Simulation summary

RuAl (CsCl-type) Σ7(321)[-111] STGB with Mn substituted for Ru, 3.0 solute atoms per nm²
functional: r2SCAN + Landauer transport
remark: this method missed its lab check on pure metals' clean boundaries; what a magnetic solute adds depends strongly on the functional; may not be converged
specific resistance of one spin channel alone (spin up): 2.21 fΩ m²
specific resistance of one spin channel alone (spin down): 3.66 fΩ m²